Compound	Space group	Case	Functional	Remark	E_form [eV]
NbW3	Fm-3m	neutral Nb-on-W antisite (next to 4 Nb and 4 W), 32-atom cell, W-rich	AM05	doubtful: it includes the strain energy of another functional's geometry	0.20
rhombohedral Sc6BiO12	R-3, #148	neutral oxygen vacancy (3-fold site), supercell size: 38 atoms, reference: pure elements	DFT (PBEsol)	-	-0.56
monoclinic ordered In0.625Ga0.375As	Pm, #6	neutral gallium vacancy (site 1 of 3), supercell size: 32 atoms, reference: pure elements	HSE06 hybrid DFT	doubtful: it includes the strain energy of another functional's geometry	4.16
orthorhombic Nb2WMoSi8	Cmm2, #35	neutral silicon vacancy (next to 1 Mo, 1 Nb, 5 Si and 3 W), supercell size: 36 atoms, reference: pure elements	r2SCAN meta-GGA	-	2.99
orthorhombic SnIn2GeP4	Fmm2, #42	neutral indium-on-tin antisite, supercell size: 32 atoms, reference: pure elements	r2SCAN meta-GGA	-	-0.47
La2MnPt3As4	P-4m2	neutral Pt-on-As antisite (site 3 of 3), 30-atom cell, from the pure elements	r²SCAN+rVV10	not the ground state; doubtful: it includes the strain energy of another functional's geometry	1.15
NiAuAgIn2	P3m1	neutral In vacancy (next to 3 Ag, 3 Au, 3 In and 2 Ni), 30-atom cell, from the pure elements	DFT (PBEsol)	doubtful	1.33
orthorhombic Rb2CdSn	Cmcm, #63	neutral rubidium self-interstitial, supercell size: 32 atoms, reference: pure elements	r2SCAN meta-GGA	-	1.09
Ni2H	P-3m1	neutral Ni vacancy, 27-atom cell, Ni-rich	r²SCAN+rVV10	-	0.88
monoclinic Ga4N3As	Pm, #6	neutral gallium vacancy (site 2 of 4), supercell size: 32 atoms, reference: pure elements	HSE06 hybrid DFT	doubtful: it includes the strain energy of another functional's geometry	3.00
trigonal Cd3HgZn2Te6	P3m1, #156	neutral copper in an interstitial position, supercell size: 36 atoms, reference: pure elements	vdW-DF3-opt1	doubtful: it includes the strain energy of another functional's geometry	1.75
hexagonal Lu5Ge3C	P6_3/mcm, #193	neutral carbon vacancy, supercell size: 36 atoms, reference: pure elements	r²SCAN+SOC	doubtful: it includes the strain energy of another functional's geometry	-0.42
triclinic Sr2Mg2Sb3	P-1, #2	neutral antimony vacancy (3-fold site), supercell size: 28 atoms, reference: pure elements	PET-OMat-S (machine-learned potential)	-	2.46
tetragonal HfTiSb	P4/nmm, #129	neutral hafnium vacancy, supercell size: 24 atoms, reference: pure elements	DFT (PBEsol)	-	1.97
tetragonal RbNiC2N2Cl	I4/mmm, #139	neutral carbon-on-chlorine antisite, supercell size: 28 atoms, reference: pure elements	DFT (PBEsol)	-	7.16
monoclinic ordered Si0.5Ge0.3Sn0.2	Cm, #8	neutral silicon vacancy (site 1 of 5), supercell size: 30 atoms, reference: pure elements	r2SCAN meta-GGA	-	2.61